r²SCAN+U+rVV10 run on monoclinic Br6 Cr1 Rh1 [C2, #5] finished: Cr a-axis RMS displacement at 298 K = 0.096 angstrom, rms displacement of Cr along the b axis at 298 K = 0.096 angstrom, u_rms of Cr along c at 298 K = 0.113 angstrom, Rh a-axis RMS displacement at 298 K = 0.090 angstrom, rms displacement of Rh along the b axis at 298 K = 0.090 angstrom, u_rms of Rh along c at 298 K = 0.106 angstrom
r²SCAN+rVV10 run on orthorhombic S1 Te4 Zn5 [Imm2, #44] finished: S a-axis RMS displacement at 298 K = 0.100 angstrom, rms displacement of S along the b axis at 298 K = 0.099 angstrom, u_rms of S along c at 298 K = 0.102 angstrom
r²SCAN+U run on triclinic Ag1 F6 Mn1 [P-1, #2] finished: Ag a-axis RMS displacement at 298 K = 0.115 angstrom, rms displacement of Ag along the b axis at 298 K = 0.120 angstrom, u_rms of Ag along c at 298 K = 0.107 angstrom, Mn a-axis RMS displacement at 298 K = 0.106 angstrom, rms displacement of Mn along the b axis at 298 K = 0.115 angstrom, u_rms of Mn along c at 298 K = 0.099 angstrom
r²SCAN+rVV10 run on orthorhombic Ga1 Sb1 Se5 Sr2 [Cmc2_1, #36] finished: Sb a-axis RMS displacement at 298 K = 0.104 angstrom, rms displacement of Sb along the b axis at 298 K = 0.105 angstrom, u_rms of Sb along c at 298 K = 0.121 angstrom, Se a-axis RMS displacement at 298 K = 0.101 angstrom, rms displacement of Se along the b axis at 298 K = 0.113 angstrom, u_rms of Se along c at 298 K = 0.112 angstrom
r²SCAN+rVV10 run on monoclinic As1 Ga3 Se3 [Cm, #8] finished: Ga a-axis RMS displacement at 298 K = 0.102 angstrom, rms displacement of Ga along the b axis at 298 K = 0.102 angstrom, u_rms of Ga along c at 298 K = 0.103 angstrom, As a-axis RMS displacement at 298 K = 0.090 angstrom, rms displacement of As along the b axis at 298 K = 0.095 angstrom, u_rms of As along c at 298 K = 0.093 angstrom
r²SCAN+rVV10 run on monoclinic As1 Ga3 Se2 Te1 [Cm, #8] finished: Te a-axis RMS displacement at 298 K = 0.100 angstrom, rms displacement of Te along the b axis at 298 K = 0.101 angstrom, u_rms of Te along c at 298 K = 0.108 angstrom, Se a-axis RMS displacement at 298 K = 0.105 angstrom, rms displacement of Se along the b axis at 298 K = 0.130 angstrom, u_rms of Se along c at 298 K = 0.099 angstrom
r²SCAN+rVV10 run on rhombohedral Cd1 Ga4 Sb4 Se1 [R3m, #160] finished: u_rms of Se along c at 298 K = 0.107 angstrom, root mean square atomic displacement (Se, ⊥ c, 298 K) = 0.121 angstrom
r²SCAN+rVV10 run on monoclinic Ag2 Ba1 S2 Se2 Si1 [C2, #5] finished: Si a-axis RMS displacement at 298 K = 0.098 angstrom, rms displacement of Si along the b axis at 298 K = 0.098 angstrom, u_rms of Si along c at 298 K = 0.094 angstrom, Se a-axis RMS displacement at 298 K = 0.114 angstrom, rms displacement of Se along the b axis at 298 K = 0.110 angstrom, u_rms of Se along c at 298 K = 0.105 angstrom
r²SCAN+rVV10 run on In3AsSe3 [Cm] finished: Se a-axis RMS displacement at 298 K = 0.127 angstrom, rms displacement of Se along the b axis at 298 K = 0.160 angstrom, u_rms of Se along c at 298 K = 0.130 angstrom
r2SCAN run on rhombohedral silver arsenate [R3c, #161] finished: u_rms of Ag along c at 298 K = 0.164 angstrom, root mean square atomic displacement (Ag, ⊥ c, 298 K) = 0.170 angstrom, u_rms of As along c at 298 K = 0.108 angstrom, root mean square atomic displacement (As, ⊥ c, 298 K) = 0.112 angstrom, u_rms of O along c at 298 K = 0.136 angstrom, root mean square atomic displacement (O, ⊥ c, 298 K) = 0.143 angstrom
r2SCAN run on monoclinic Ba1 Cr1 O6 Te1 [C2, #5] finished: Ba a-axis RMS displacement at 298 K = 0.103 angstrom, rms displacement of Ba along the b axis at 298 K = 0.105 angstrom, u_rms of Ba along c at 298 K = 0.079 angstrom, Cr a-axis RMS displacement at 298 K = 0.076 angstrom, rms displacement of Cr along the b axis at 298 K = 0.067 angstrom, u_rms of Cr along c at 298 K = 0.086 angstrom
r²SCAN+rVV10 run on orthorhombic C2H6KN4O4P [Fdd2, #43] finished: K a-axis RMS displacement at 298 K = 0.141 angstrom, rms displacement of K along the b axis at 298 K = 0.160 angstrom, u_rms of K along c at 298 K = 0.146 angstrom, C a-axis RMS displacement at 298 K = 0.115 angstrom, rms displacement of C along the b axis at 298 K = 0.107 angstrom, u_rms of C along c at 298 K = 0.124 angstrom
r²SCAN+U run on triclinic Mg2 Mn1 O6 Ta1 [P1, #1] finished: Mg a-axis RMS displacement at 298 K = 0.071 angstrom, rms displacement of Mg along the b axis at 298 K = 0.070 angstrom, u_rms of Mg along c at 298 K = 0.072 angstrom, Mn a-axis RMS displacement at 298 K = 0.057 angstrom, rms displacement of Mn along the b axis at 298 K = 0.059 angstrom, u_rms of Mn along c at 298 K = 0.055 angstrom
r²SCAN+U run on triclinic Co1 Cr1 O12 V4 [P1, #1] finished: Co a-axis RMS displacement at 298 K = 0.098 angstrom, rms displacement of Co along the b axis at 298 K = 0.082 angstrom, u_rms of Co along c at 298 K = 0.088 angstrom, Cr a-axis RMS displacement at 298 K = 0.081 angstrom, rms displacement of Cr along the b axis at 298 K = 0.073 angstrom, u_rms of Cr along c at 298 K = 0.078 angstrom
r²SCAN+rVV10 run on monoclinic Mg2 P2 Se6 [C2/m, #12] finished: Se a-axis RMS displacement at 298 K = 0.104 angstrom, rms displacement of Se along the b axis at 298 K = 0.105 angstrom, u_rms of Se along c at 298 K = 0.120 angstrom
r2SCAN run on CaCoN3 [C2/m] finished: Ca a-axis RMS displacement at 298 K = 0.106 angstrom, rms displacement of Ca along the b axis at 298 K = 0.098 angstrom, u_rms of Ca along c at 298 K = 0.095 angstrom, Co a-axis RMS displacement at 298 K = 0.087 angstrom, rms displacement of Co along the b axis at 298 K = 0.134 angstrom, u_rms of Co along c at 298 K = 0.075 angstrom
r2SCAN run on monoclinic Cd2 Mg1 O3 [Cc, #9] finished: Mg a-axis RMS displacement at 298 K = 0.092 angstrom, rms displacement of Mg along the b axis at 298 K = 0.089 angstrom, u_rms of Mg along c at 298 K = 0.090 angstrom, Cd a-axis RMS displacement at 298 K = 0.105 angstrom, rms displacement of Cd along the b axis at 298 K = 0.103 angstrom, u_rms of Cd along c at 298 K = 0.109 angstrom
r²SCAN+rVV10 run on monoclinic Cd1 Te2 Zn1 [Cm, #8] finished: Cd a-axis RMS displacement at 298 K = 0.150 angstrom, rms displacement of Cd along the b axis at 298 K = 0.153 angstrom, u_rms of Cd along c at 298 K = 0.148 angstrom, Zn a-axis RMS displacement at 298 K = 0.134 angstrom, rms displacement of Zn along the b axis at 298 K = 0.137 angstrom, u_rms of Zn along c at 298 K = 0.140 angstrom
r²SCAN+U run on orthorhombic F1 O3 V2 [Cmcm, #63] finished: V a-axis RMS displacement at 298 K = 0.058 angstrom, rms displacement of V along the b axis at 298 K = 0.077 angstrom, u_rms of V along c at 298 K = 0.059 angstrom, O a-axis RMS displacement at 298 K = 0.072 angstrom, rms displacement of O along the b axis at 298 K = 0.092 angstrom, u_rms of O along c at 298 K = 0.073 angstrom
r2SCAN run on berthierite (FeSb2S4) [Pnma] finished: S a-axis RMS displacement at 298 K = 0.111 angstrom, rms displacement of S along the b axis at 298 K = 0.097 angstrom, u_rms of S along c at 298 K = 0.118 angstrom
r²SCAN+U run on Zn2MnO3 [Cc] finished: O a-axis RMS displacement at 298 K = 0.091 angstrom, rms displacement of O along the b axis at 298 K = 0.090 angstrom, u_rms of O along c at 298 K = 0.092 angstrom
r2SCAN run on monoclinic Cu2 Ge1 Hg1 S2 Se2 [C2, #5] finished: Ge a-axis RMS displacement at 298 K = 0.091 angstrom, rms displacement of Ge along the b axis at 298 K = 0.093 angstrom, u_rms of Ge along c at 298 K = 0.093 angstrom, Se a-axis RMS displacement at 298 K = 0.107 angstrom, rms displacement of Se along the b axis at 298 K = 0.103 angstrom, u_rms of Se along c at 298 K = 0.101 angstrom
r2SCAN run on tetragonal Ga1 In5 S8 [I-4, #82] finished: u_rms of In along c at 298 K = 0.152 angstrom, root mean square atomic displacement (In, ⊥ c, 298 K) = 0.119 angstrom, u_rms of Ga along c at 298 K = 0.149 angstrom, root mean square atomic displacement (Ga, ⊥ c, 298 K) = 0.108 angstrom, u_rms of S along c at 298 K = 0.137 angstrom, root mean square atomic displacement (S, ⊥ c, 298 K) = 0.120 angstrom
r²SCAN+rVV10 run on triclinic Al1 Ga1 Mg1 Se1 Te3 [P1, #1] finished: Se a-axis RMS displacement at 298 K = 0.118 angstrom, rms displacement of Se along the b axis at 298 K = 0.115 angstrom, u_rms of Se along c at 298 K = 0.109 angstrom